Calculated properties

| Formula | Space group | Functional | Mixing energy relative to AgCl and AgBr in the Fm-3m structure [meV per atom] |
|---|---|---|---|
| Ag2BrCl | P4/mmm | PET-OMAD-S+D3(BJ) (machine-learned potential) | 6.403 |
| Ag4Br3Cl | Pm-3m | GFN1-xTB (tight binding) | -4.794 |